Calculated properties

[MACE-MPA-0 (machine-learned potential)] ZnGa2S4 in P-42m: volume = 21.6 Å³/atom
[r²SCAN] tetragonal WMo8 in I4/mmm: density of states within about 0.2 eV of the Fermi level = 0.544 states/eV per atom
[MACE-MPA-0 (machine-learned potential)] tetragonal Ca2CuSnN in P4/mmm: shear modulus (Hill average) = 28.48 GPa, Young's modulus (Hill average) = 71.76 GPa, elastic constant C11 = 84.19 GPa, elastic constant C12 = 13.78 GPa, elastic constant C13 = 28.97 GPa, elastic constant C33 = 167.1 GPa
[LDA] tetragonal BeCuAgGeS4 in I-4: electron effective mass = 0.15 m_e
[HSEsol] trigonal Nb2ZrTiN4 in P3m1, same cell size and shape as Hf2ZrTiN4: density of states within about 0.2 eV of the Fermi level = 0.154 states/eV per atom
[GGA-PBEsol] rhombohedral PdMgF6 in R-3, same cell size and shape as PdZnF6: lowest optical phonon at the zone centre (negative if imaginary) = 130.8 cm⁻¹
[vdW-DF3-opt2] trigonal CsYCdCl6 in P312: lowest optical phonon at the zone centre (negative if imaginary) = 28.88 cm⁻¹
[vdW-DF-cx] orthorhombic SrNiRuGe2 in F222: density of states within about 0.4 eV of the Fermi level = 0.450 states/eV per atom
[SevenNet-0+D3(BJ) (machine-learned potential)] Li2AgAuS2 in C2/m: energy of mixing from LiAgS and LiAuS in the Cmme structure = -15.81 meV/atom
[r²SCAN] tetragonal NbNiGe in P4/nmm, same cell size and shape as ZrNiGe: resistivity times mean free path, ρλ (along c) = 16.57 10⁻¹⁶ Ω m²
[MACE-MPA-0 (machine-learned potential)] trigonal CdZn5Te6 in P3m1: formation energy = -0.49 eV/atom
[r2SCAN+D3(BJ)] monoclinic LuHTeSe in Pm: formation energy = -1.07 eV/atom
[GAM] orthorhombic TaZr2TiN4 in Pmm2, same cell size and shape as HfZr2TiN4: density of states within about 0.2 eV of the Fermi level = 0.391 states/eV per atom
[r2SCAN+SOC] orthorhombic Ge4SnTe5 in Immm (remark: doubtful: it includes the strain energy of another functional's geometry): formation energy = -0.03 eV/atom
[r²SCAN] orthorhombic IrPdO4 in Cmmm: longest distance from Pd to its first shell of neighbours = 2.036 Å
[HSE06] hexagonal TiAgZn in P-6m2, same cell size and shape as HfAgZn: density of states within about 0.2 eV of the Fermi level = 0.647 states/eV per atom, mean Fermi velocity = 3.840 10⁵ m/s